DFT results

## P21/m AuAl(010) with one adsorbed H atom per cell, 160 Å² surface cell, cell with β = 92°
PBEsol + spin-orbit coupling + Boltzmann transport results
remark: the same calculation in r2SCAN missed its lab check on pure metals; a wider cell would probably scatter more
1 - p (0 for a specular surface): 0.320
one surface's contribution to (ρ − ρ0)d in a thick film, averaged over all current directions: 6.70 μΩ cm nm
resistivity increase due to surface scattering times film thickness, per surface, for thick films carrying current along [100]: 9.18 μΩ cm nm
added resistivity times thickness per surface of a thick film (current perpendicular to [100]): 4.22 μΩ cm nm
σ_diff per defect: 15.5 Å²
ρt (defective) − ρt (clean), scaled to an areal defect density of 1 nm⁻²: 3.24 μΩ cm nm

## CsCl-type ScAl(110) with one adsorbed Cl atom per cell, 128 Å² surface cell
r2SCAN + Boltzmann transport results
remark: this method missed its lab check on pure metals; the bare face reconstructs in this cell
1 - p (0 for a specular surface): 0.145
one surface's contribution to (ρ − ρ0)d in a thick film, averaged over all current directions: 5.45 μΩ cm nm
resistivity increase due to surface scattering times film thickness, per surface, for thick films carrying current along [001]: 3.95 μΩ cm nm
resistivity increase due to surface scattering times film thickness, per surface, for thick films carrying current along [1-10]: 6.90 μΩ cm nm
σ_diff per defect: 13.2 Å²
ρt (defective) − ρt (clean), scaled to an areal defect density of 1 nm⁻²: 4.97 μΩ cm nm